Calculated properties

At the r²SCAN with HSE06 band edges level, Si incorporated on the Ti sublattice in Ti2O(PO4)2 (P-1, #2) (most favourable growth environment for this defect, position 2i, (x, y, z) = (0.14, 0.38, 0.31)) shows a formation energy with Fermi level at valence band top (charge +1) of -0.86 eV and a formation energy with Fermi level at valence band top (charge 0) of 0.33 eV. At the r²SCAN with HSE06 band edges level, Sr on Ba's site in BaSr2O3 (Immm) (in the growth that favours it most) (remark: Its formation energy is below zero at every Fermi level, so either the crystal takes up this defect in bulk, or a competing phase that would limit it isn't listed) shows a formation energy with Fermi level at valence band top (charge 0) of -0.24 eV. According to r²SCAN with HSE06 band edges, La incorporated on the Ba sublattice in Ba2MgGa2P4 (C2/m, #12) (optimal growth conditions for forming the defect) has a formation energy with Fermi level at valence band top (charge +1) of 0.18 eV and a formation energy with Fermi level at valence band top (charge 0) of 1.08 eV. At the r²SCAN with HSE06 band edges level, interstitial H in LiMg4Os2H13 (P63/mmc) (in equilibrium with the phases into which the crystal would decompose) shows a formation energy with Fermi level at valence band top (charge +1) of -1.44 eV and a formation energy with Fermi level at valence band top (charge -1) of 4.34 eV.